Calculated properties

Compound & Symmetry & Theory & E_coh per atom [eV atom⁻¹] \\
\hline
Mg2SeI2 & P-3m1 & AFQMC & 3.056 \\
CsCaHCl2 & No. 123 & AFQMC & 3.475 \\
Sr2AuP & No. 160 & AFQMC & 3.533 \\